At the DFT (PBEsol) level, the (11-20) surface of CdHgTe2 (space group P3m1) (6.9 Å film) shows an ionization potential (IP) of 5.30 eV.